Crystal; Case; Theory; Lowest Wiberg bond order from Cu to ammonia; Highest Wiberg bond order from Cu to ammonia; Wiberg bond order from Cu to hydroxide
aqueous [Cu(NH3)3(OH)]⁺; square planar, doublet; ωB97M-V/SMD//B3LYP-D4 with no outer waters; 0.22; 0.24; 0.30